Simulation summary

At the one-shot HSE06 on r2SCAN+rVV10 orbitals and geometries level, a free-standing (110)-cut slab of CaF₂-type CeO2 (Fm-3m) containing 8 cation planes (HCl coverage of 2 per 42 Å² on each side) (remark: not checked against measurements; sensitive to the arrangement of H; one-shot gaps come out too wide in this compound; the k-mesh can miss a band edge) shows an electron affinity (EA) at the higher-vacuum-level face of 3.88 eV, an EA (lower-vacuum-level face) of 3.68 eV and a theoretical energy band gap (counting any surface states) of 4.25 eV.
At the r2SCAN level, the As_i defect in magnesium oxide (q = -1) shows a d(As–O) to the closest O atom of 1.79 Å, an As–O stretching force constant for the nearest O atom of 26.0 eV/Å², a separation between the arsenic atom and each of its 3 nearest magnesium atoms of 2.26 Å and a force constant k of the As–Mg stretch (3 nearest Mg atoms) of 13.6 eV/Å².
At the r2SCAN level, an added P atom in a-TiB2 (relaxed from the largest voids, site-averaged) (remark: a learned potential made the glass) shows a Bader charge of P at rest of -1.05 e, a QTAIM atomic volume of P at the equilibrium position of 17.0 Å^3, a P magnetic moment at the energy minimum of 0 μB and a nearest-neighbor distance of P in the relaxed structure of 1.94 Å.
At the transition-state theory on HSE06-D3(BJ)//r2SCAN+rVV10 level, the etch step (*O)3Si(OH) + HF(g) → (*O)2SiF(OH) + *OH (HF breaking the Si-O back bond) on α-SiO2 (quartz) (10-10) with 7.6 vicinal Si–OH per nm² (simulation cell of 1.31 nm²) (remark: r2SCAN+rVV10 missed its lab check on barriers) shows a log10(r/s⁻¹) for barrier crossing per vacant site from the gas at 1 Torr and 25 °C of -22.6, a log10(r/s⁻¹) for barrier crossing per vacant site from the gas at 1 Torr and 250 °C of -12.0, a log10(r/s⁻¹) for barrier crossing per vacant site from the gas at 1 Torr and 600 °C of -6.3, a log10 of the elementary-step rate constant in s⁻¹ from the adsorbed state at T = 25 °C of -22.5, a log10 of the elementary-step rate constant in s⁻¹ from the adsorbed state at T = 250 °C of -7.6 and a log10 of the elementary-step rate constant in s⁻¹ from the adsorbed state at T = 600 °C of 0.4.
According to LAK on r2SCAN geometries, an O atom (bonded to 2 In and 2 Zn; 2.55 Å from the defect) at an O vacancy with one H 2.1 Å away (charge -1; as H on metal; the missing O was bonded to 2 In and 2 Zn; the metals nearest to the vacant site are In at 1.4 Å, Zn at 2.2 Å, Zn at 2.6 Å, Zn at 2.7 Å and In at 2.7 Å) in a-InGaZnO (In:Ga:Zn = 5:1:6) (remark: such values missed their lab check; a learned potential made the glass; the structure isn't a minimum in HSE06; it may ionize in a larger cell; metals trap two of the electrons, and in HSE06 such forms are almost never as stable as charge +1) has a C_Q(¹⁷O) of 1.95 MHz.
At the PBEsol on HSE06 geometries level, the N_B-N_B associate in h-boron nitride (space group P6_3/mmc, hexagonal) (at the measured lattice, charge -1, spin 1/2, about C1 symmetry, nucleus: N with 2 N at 1.42 Å, part of the defect and with the most spin) (remark: a lower, rearranged state exists) shows a ¹⁴N isotropic hyperfine coupling constant of 30.8 MHz, a ¹⁴N dipolar HFCC A_dip (A∥ = A_iso + 2A_dip) of 27.9 MHz, a CQ(¹⁴N) of 4.83 MHz and a N↑ − N↓ in the atom's Voronoi cell of 0.467 electrons.
According to r2SCAN, Sb-doped ZnTe (F-43m, 6.25% of Te sites substituted, 1.1×10²¹ cm⁻³) (neutral dopant repeated periodically, cell clamped at the dopant-free r2SCAN+rVV10 lattice, SO coupling ignored) (remark: not checked against measurements) has a theoretical band gap of the pristine host of 1.860 eV.
According to RPBE//rev-vdW-DF2, Ru(chd) adsorbed on Ru(10-15) precovered with 11.8 O per nm² (1.35 nm² cell, chd: 1,3-cyclohexadiene) (remark: the same calculation in rev-vdW-DF2 missed its lab check on clean surfaces; the layer rearranges into a higher form than its reference, and a lower one may exist; the search may have missed a lower arrangement of the layer) has an E_form (ref. Ru(s), CH4(g), H2(g)) of 7.77 eV.